Formula & Space group & Theory & Remark & Magnetization M [μB/atom] \\
\hline
CuNi2Mo & Pmmn, orthorhombic & r2SCAN & the magnetic order is undecided & 0.12 \\
ErOHSe & Pnma, orthorhombic & r2SCAN+rVV10 & 4f moments left out & 0.00 \\
PdVGe & Pnma, orthorhombic & r2SCAN & - & 0.00 \\
CrAuF3 & P1, triclinic & r2SCAN+U & the magnetic order is undecided & 0.05 \\